First-principles data

[PBEsol on r2SCAN geometries] TiSi2 (titanium disilicide) (Fddd), vacancy-mediated Pd diffusion, Si-site substitutional–vacancy pair, vacancy also on the Si site, a shortest and c longest axis (remark: the same calculation in r2SCAN missed its lab check; an upper bound): extrinsic diffusion activation energy (fixed vacancy concentration) = 0.39 eV